NiCo2Si6 [P-3m1] by r2SCAN => cell volume per atom 13 Å^3/atom
ordered Mg0.75Zn0.25O [P3m1] by rigid-ion Morse (force field) => cell volume per atom 12 Å^3/atom
NiFeB2 [P2_1/m] by r2SCAN => cell volume per atom 8 Å^3/atom
Pt3Ge [C2/m] by PBE => cell volume per atom 16 Å^3/atom